When MnSe$_2$ [Pnnm] is calculated with HSE06, the calculated E$_{gap}$ is 0.45 eV. We ran r²SCAN on KTe [P6$_3$/mmc] and found that its E$_{form}$ is -0.98 eV per atom.